DFT results

Calculations on N on O's site next to Na on Zn's site in wurtzite ZnO [P63mc] (charge -1, spin 1/2, about C3v symmetry, nucleus: Na with 3 O at 2.16 to 2.17 Å and 1 N at 2.30 Å, part of the defect, 2.3 Å from the atom with the most spin) with HSE06 yield a quadrupole coupling eQVzz/h of ²³Na of 4.50 MHz, a field-gradient asymmetry η of 0.00, a net spin on the atom (in its Voronoi cell) of 0.037 electrons, a net s spin on the atom (in its PAW sphere) of 0.005 electrons and a net p spin on the atom (in its PAW sphere) of 0.008 electrons.